DFT results

Q: What does DFT (r2SCAN) give for a (001)-oriented surface of Sb₂SrZn₂ in I4/mmm?
A: The work function is 2.22 eV.

Q: What does DFT (r2SCAN) give for Ba₅O₆Y in C2/m?
A: The magnetic moment is 0.00 μB per atom.

Q: What does DFT (r2SCAN) give for a (0001)-oriented surface of Co₃FeGe in R3m?
A: The γ_surf is 1.90 J/m^2.

Task: estimate the HSEsol result for BeTe₂Zn in P4̄m2.
Answer: calculated lowest direct bandgap 2.68 eV, calculated band gap including spin-orbit coupling 2.08 eV, volumetric mass density 5.51 g/cc and formation energy with respect to competing phases 22 meV atom⁻¹

Q: What does perturbation theory (r2SCAN) give for Ag₂CdSe₄Si in I4̄2m?
A: The ε∞ (AMSET input) is 7.2.

Q: What does DFT (r2SCAN) give for PtSiTi in Pnma?
A: The volumetric mass density is 10.17 g/cc, the formation energy with respect to competing phases is -128 meV atom⁻¹, the cohesive energy Ec is 6.08 eV atom⁻¹ and the DOS(EF) is 0.14 per eV per atom.

Task: estimate the Meep, on r2SCAN result for HfSb in Cmcm.
Answer: wire-grid PER at 365 nm 33.8 dB and transmittance of the wire-grid polariser at a wavelength of 365 nm 64 %

Task: estimate the Boltzmann equation in the hybrid HSE06 result for Ga₄O₈Sn in C2/m.
Answer: HSE06 BTE fraction of phonon thermal conductivity arising from intermode tunneling at room temperature 2.73 %, lattice thermal conductivity anisotropy ratio κ_max/κ_min at room temperature (BTE, HSE06) 2.35, phonon thermal conductivity κph in the direction where it is lowest, from the Boltzmann equation with HSE06 at room temperature 8.25 W/(m·K), mean relative phonon linewidth at room temperature (BTE, HSE06) 1.42 % and κl,avg (HSE06, T = 300 K) 13.1 W/(m·K)

Q: What does r2SCAN+rVV10 give for In₂Te₆Zn₃ in C2?
A: The formation energy from the elements is -0.48 eV atom⁻¹.

Q: What does DFT (r2SCAN) give for Se₂Y in C2/m?
A: The volume is 28.2 Å^3/atom.

Task: estimate the r2SCAN+rVV10 result for a (310)-oriented surface of Au₄Pa₃Zn₂ in C2/m.
Answer: work function 3.76 eV

Task: estimate the DFT-PBEsol result for the (321) surface of Zr5AlSn2 in I4/mcm.
Answer: work function 3.87 eV